We ran HSE06 + spin-orbit coupling on positive charge carriers (holes) in BiO6Sr2V in Cmc21 and found that its thermopower S with 1e+18 carriers/cm³ at 600 K is 748 μV K⁻¹, its thermopower S with 1e+19 carriers/cm³ at 600 K is 550 μV K⁻¹, its thermopower S with 1e+20 carriers/cm³ at 600 K is 350 μV K⁻¹ and its thermopower S with 1e+21 carriers/cm³ at 600 K is 146 μV K⁻¹.
We ran r²SCAN + spin-orbit coupling on electrons in Ta2Co2AlSb in I-42d (remark: The undoped crystal's own electrons and holes change the coefficient by 10 μV/K or more up to 10¹⁸ per cm³ at 900 K, and the second set's often at heavier doping and lower temperature too. Those values hang on the gap, and on giving electrons and holes the same relaxation time. HSE06 gives these bands a gap of 1.31 eV) and found that its thermopower S with 1e+18 carriers/cm³ at 600 K is -691 μV K⁻¹, its thermopower S with 1e+19 carriers/cm³ at 600 K is -494 μV K⁻¹, its thermopower S with 1e+20 carriers/cm³ at 600 K is -300 μV K⁻¹ and its thermopower S with 1e+21 carriers/cm³ at 600 K is -136 μV K⁻¹.
When electrons in SmTiO3Cl in C2/m is calculated with r²SCAN + spin-orbit coupling (remark: The electrons are so heavy that they may hop rather than move in bands, which the calculation assumes), the thermopower S with 1e+18 carriers/cm³ at 900 K is -804 μV K⁻¹, the thermopower S with 1e+19 carriers/cm³ at 900 K is -606 μV K⁻¹, the thermopower S with 1e+20 carriers/cm³ at 900 K is -407 μV K⁻¹ and the thermopower S with 1e+21 carriers/cm³ at 900 K is -206 μV K⁻¹.
When As4In2Sr3 in Pnnm is calculated with r²SCAN+rVV10, the u_rms(As) along a at 298 K is 0.110 Å, the square root of the b-axis mean-square displacement of As at 298 K is 0.091 Å and the 298 K rms displacement ⟨u_c²⟩^(1/2) of arsenic atoms is 0.089 Å.
We ran r2SCAN meta-GGA on BiClO3Se in P212121 (at 300 K) and found that its intragranular κ_lat along the a axis (grain size 100 nm) is 0.57 W/m-K, its intragrain lattice thermal conductivity along b for a grain size of 100 nm is 1.1 W/m-K and its lattice thermal conductivity along the c axis within a single 100 nm grain is 0.98 W/m-K.
We ran r2SCAN meta-GGA on O3TeZn in Pbca and found that its phonon cutoff frequency is 793 cm^-1, its phonon band center is 324 cm^-1, its Debye temperature from the mean lattice vibrational frequency is 622 K, its widest phononic band gap is 124 cm^-1, its energy of zero-point lattice vibrations is 60.3 meV per atom and its specific isochoric heat capacity cv at T = 298 K is 0.409 kJ/(kg K).
We ran r²SCAN+U on MgNi4O8 in R-3m (at 300 K) and found that its median mean free path Λ of thermal energy carriers is 76 nm, its median group velocity of heat-carrying phonons is 4.5 km s⁻¹ and its κ-weighted median phonon relaxation time is 15 ps.
We ran r2SCAN meta-GGA on Ga3RuSc in Pm-3m and found that its phonon energy at 50% accumulation of the 77 K electrical resistivity is 12 meV.